DFT results

[DFT (r2SCAN)] barium yttrium oxide (BaY2O4) in Cmcm, T = 600 K: κ_ph ∥ a = 4.6 W m-1 K-1, lattice thermal conductivity along the b axis = 2.8 W m-1 K-1, κ_lat (c axis) = 3.1 W m-1 K-1
[HSE06 + SOC] SnHgCuAgS4 in I-4, conduction-band electrons: thermoelectric power (TEP) at 900 K with doping of 1e+18 per cubic centimetre = -335 uV/K, thermoelectric power (TEP) at 900 K with doping of 1e+19 per cubic centimetre = -192 uV/K, thermoelectric power (TEP) at 900 K with doping of 1e+20 per cubic centimetre = -75 uV/K
[DFT (r2SCAN)] IrCuAl2 in Cmme: iridium phonon band centre = 126 cm^-1, copper phonon band centre = 164 cm^-1, aluminum phonon band centre = 314 cm^-1
[DFT (r2SCAN)] CuPt2Sr2 in Immm: electrical resistivity at 300 K = 13.0 μΩ-cm
[hybrid DFT (HSE06)] AlSeO4F in C2/c: optical permittivity ε_opt = 2.58, optical refractive index = 1.60, birefringence = 0.053, below-bandgap Fresnel reflectance = 0.054, electronic polarizability = 6.91 Å³ per formula unit
[DFT (r2SCAN)] K3NaCr2O8 in P-3m1: highest polar longitudinal optical phonon frequency = 1030 cm^-1
[DFT (r2SCAN)] CuCaSeF in P4/nmm: optical permittivity ε_opt = 5.61, ε_0 − ε_∞ = 8.22, optical refractive index = 2.37, birefringence = 0.363, below-bandgap Fresnel reflectance = 0.165, electronic polarizability = 9.44 Å³ per formula unit
[DFT (r2SCAN)] Zn2MgO3 in Cc (remark: signs depend on the cell's orientation): piezoelectric coefficient d11 = 4.6 pC/N, piezoelectric coefficient d12 = -4.6 pC/N, piezoelectric coefficient d13 = 0.0 pC/N, piezoelectric coefficient d15 = 6.2 pC/N, piezoelectric coefficient d24 = 6.6 pC/N, piezoelectric coefficient d26 = -9.0 pC/N
[r2SCAN+rVV10 and r2SCAN] BaNaP in P-62m: piezoelectric stress coefficient e_33 maximized over crystal orientation = 0.03 C/m2, highest longitudinal piezoelectric charge constant d = 0.8 pC/N, max. shear d coefficient = 1.6 pC/N, hydrostatic d coefficient magnitude = 0.0 pC/N, largest longitudinal piezoelectric voltage constant = 5.3 mV m/N, largest squared thickness coupling factor = 0.0 %
[DFT (r2SCAN)] InZn2SbO6 in R3: NN Sb–O separation = 1.98 angstrom, NN Zn–O separation = 1.98 angstrom, NN In–O separation = 2.12 angstrom
[DFT (r2SCAN)] Bi(SeO3)Cl in P212121: static relative permittivity = 20.5
[r2SCAN + SOC] PtLi2H2 in Immm, positive charge carriers (holes) (remark: The undoped crystal's own electrons and holes change the coefficient by 10 μV/K or more up to 10²¹ per cm³ at 300 K, up to 10²¹ at 600 K and up to 10²¹ at 900 K, and the second set's often at heavier doping and lower temperature too. Those values hang on the overlap, and on giving electrons and holes the same relaxation time. r2SCAN can close a real gap. HSE06 gives these bands no gap): thermoelectric power (TEP) at 600 K with doping of 1e+18 per cubic centimetre = 12 uV/K, thermoelectric power (TEP) at 600 K with doping of 1e+19 per cubic centimetre = 11 uV/K, thermoelectric power (TEP) at 600 K with doping of 1e+20 per cubic centimetre = 11 uV/K, thermoelectric power (TEP) at 600 K with doping of 1e+21 per cubic centimetre = 5 uV/K